DFT results

PBEsol predicts that diffusion of the substitutional S–V_Ir complex along the [1-10]-axis Σ3 (111) symmetric tilt grain boundary of IrAl (CsCl type) (remark: not checked against measurements; a path might leave an antisite behind; a lower path may exist) has an activation energy for migration along [1-10] of 2.18 eV, an activation energy for migration along [11-2] of 2.18 eV, a minimum migration barrier over directions, relative to the bulk value of -2.18 eV and a migration barrier in the easiest direction minus the bulk's, plus the segregation energy of -3.66 eV.
r²SCAN+rVV10 gives an m-ZrO$_2$ (001) slab in vacuum (P21/c, 6 cation layers) (2×1 cell, bare, doped with 2 Al for Zr and 1 O vacancy per 54 Å² cell, dopants in the outermost cation layer) (remark: not checked against measurements; the k-mesh can miss a band edge) an ionisation energy at the face closer to the dopants of 7.78 eV, a far-side ionization potential (IP) of 7.75 eV, an E$_{vac}$ − E$_{CBM}$ at the surface near the dopants of 3.82 eV, a depth of the conduction band minimum below the vacuum level of the far face of 3.80 eV and a calculated band-gap energy (counting any surface states) of 4.0 eV.
DD-RSH-CAM predicts that a Ta$_{\mathrm{In}}$ center in Al$_3$InAs$_4$ (#215) (an ordered alloy) has a PL FWHM (300 K, electron capture, initial charge +1) of 0.21 eV.
r²SCAN predicts that diffusion of the interstitial F along the (113) twin boundary in C54 TiSi2 (with a the shortest axis and c the longest) (remark: not checked against measurements; some host atoms leave their sites in the lowest form) has a defect formation energy at the boundary minus that of the same defect in bulk TiSi$_2$ of -2.58 eV.